[PET-MAD, on structures that it relaxed and DFT didn't] Ca6As2Se3 (space group C2/m), (10-1) surface (remark: on (10−1), C next to As and Ca, O to Ca): barrier to splitting gaseous CO by a learned potential, which relaxed the structures = 1.24 eV, barrier to splitting adsorbed CO by a learned potential, which relaxed the structures = 1.81 eV, transition-state energy for splitting CO by a learned potential, which relaxed the structures = 1.24 eV, energy of CO's fragments side by side by a learned potential, which relaxed the structures = 0.80 eV